Computed values

Bi2SeS2 (#62) by DFT-r2SCAN => average high-frequency dielectric constant 11.76, polarization-averaged long-wavelength refractive index 3.429